Calculated properties

Within DFT-PBEsol, the (010) surface of Pt2GeSi (P21/m) (3.7 Å film) is found to have a mean distance to the nearest neighbour of 2.438 Å, a distance between the film's outermost nuclei of 2.971 Å and a shortest distance between two atoms of 2.406 Å.